CeB₂C₂ (P4/mbm), neutral vacant cerium site (Va_{Ce}), cerium-rich environment by r²SCAN => unrelaxed E_form 3.83 eV, net moment change 1.1 μ_B
Sc₂GeN (R3̄m), neutral vacant nitrogen site (Va_{N}), nitrogen-rich environment by r²SCAN => unrelaxed E_form 5.46 eV, net moment change 0.0 μ_B
Sc₃RuC₄ (Immm), neutral vacant ruthenium site (Va_{Ru}), ruthenium-rich environment by r²SCAN => unrelaxed E_form 2.69 eV, net moment change 0.0 μ_B
α-iodic acid, neutral vacant hydrogen site (Va_{H}), hydrogen-rich environment by r2SCAN+rVV10 => unrelaxed E_form 3.15 eV, net moment change 1 μ_B
Sr₂CrN₃ (P1̄), neutral vacant nitrogen site (Va_{N}), under N-rich conditions, 2i site with fractional coordinates 0.31, 0.92, 0.49 by r²SCAN => unrelaxed E_form 3.20 eV, net moment change 1 μ_B
Mg₂SnGeN₄ (Pmn2₁), neutral vacant magnesium site (Va_{Mg}), magnesium-rich environment by r²SCAN => unrelaxed E_form 7.36 eV, net moment change 2 μ_B
MgSiAsP (Cc), neutral vacant phosphorus site (Va_{P}), phosphorus-rich environment by r²SCAN => unrelaxed E_form 3.55 eV, net moment change 1 μ_B
Ta₃AlC₂ MAX phase, neutral vacant aluminum site (Va_{Al}), aluminum-rich environment by r²SCAN => unrelaxed E_form 3.37 eV, net moment change 0.0 μ_B
In2TeO6 (P321), neutral In vacancy, site 3f at 0.71 0 0.5, In-rich by r²SCAN => unrelaxed E_form 11.09 eV, net moment change 1 μ_B
beta-zirconium monosilicide (Cmcm), neutral vacant silicon site (Va_{Si}), silicon-rich environment by r²SCAN => unrelaxed E_form 2.96 eV, net moment change 0.0 μ_B
Nb5AlSb2 (I4/mcm), neutral Sb vacancy, Sb-rich by r²SCAN (remark: ends as Nb on Sb's site beside a vacancy of Nb) => unrelaxed E_form 4.03 eV, net moment change 0.0 μ_B
W₂SeS₃ (Pm), neutral vacant selenium site (Va_{Se}), selenium-rich environment by r2SCAN+rVV10 => unrelaxed E_form 3.15 eV, net moment change 0.0 μ_B
Y₄SnGeN₂ (P6̄m2), neutral vacant germanium site (Va_{Ge}), germanium-rich environment by r²SCAN (remark: Another defect let the crystal relax to a form that is 4 meV per atom lower, so the crystal may be unstable, though in a metal so small a gain may come from the sampling of k-points) => unrelaxed E_form 1.98 eV
Pd5Te (C2/m), neutral Pd vacancy, site 4i at 0.33 0 0.85, Pd-rich by r²SCAN => unrelaxed E_form 0.79 eV, net moment change 0.0 μ_B
hexagonal graphite (carbon), neutral vacancy (Va_{C}), 2c site (1/3, 2/3, 0.25), C-rich conditions by r2SCAN+rVV10 => unrelaxed E_form 8.68 eV
Ni₈GeSi₇ (P1̄), neutral vacant nickel site (Va_{Ni}), under Ni-rich conditions, 2i site with fractional coordinates 0.03, 0.33, 0.37 by r²SCAN => unrelaxed E_form 2.01 eV, net moment change 0.0 μ_B
Hf₂ZrC₃ (P3̄m1), neutral vacant hafnium site (Va_{Hf}), hafnium-rich environment by r²SCAN => unrelaxed E_form 10.59 eV, net moment change 0.0 μ_B
K₃BS₃ (P2₁/c), neutral vacant potassium site (Va_{K}), 4e site (0.28, 0.68, 0.89), under K-rich conditions by r2SCAN+rVV10 => unrelaxed E_form 3.47 eV
Hf₂Ag (I4/mmm), neutral vacant silver site (Va_{Ag}), silver-rich environment by r²SCAN => unrelaxed E_form 1.66 eV, net moment change 0.0 μ_B
Ti2AlN (P63/mmc), neutral N vacancy, N-rich by r²SCAN => unrelaxed E_form 5.17 eV, net moment change 0.0 μ_B
SrCuAs (P63/mmc), neutral Cu vacancy, Cu-rich by r²SCAN => unrelaxed E_form 0.01 eV
cementite-type triiron boride, neutral vacant iron site (Va_{Fe}), Wyckoff position 8d at (0.18, 0.06, 0.65), in the Fe-rich limit by r²SCAN => unrelaxed E_form 2.19 eV, net moment change -2.7 μ_B
Y₄AsSe₃ (Pm3̄m), neutral vacant yttrium site (Va_{Y}), Wyckoff 1a, (x, y, z) = (0, 0, 0), Y-rich chemical potentials by r²SCAN => unrelaxed E_form 0.59 eV
RuAl₆ (Cmcm), neutral vacant aluminum site (Va_{Al}), Wyckoff site 8f, x = 0, y = 0.36, z = 0.1, Al-rich chemical potential by r²SCAN => unrelaxed E_form 0.86 eV, net moment change 0.0 μ_B